SevenNet-0 (machine-learned potential) run on trigonal In2Ag2AuNi in #156 finished: atomic volume = 18.1 Å^3/atom
AM05 run on rhombohedral yttrium monoaluminate in #155 finished: heat of formation = -3.06 eV atom⁻¹ [experimental value: YAlO3 (perovskite, Pnma): formation enthalpy -1813.4 kJ/mol (298 K)]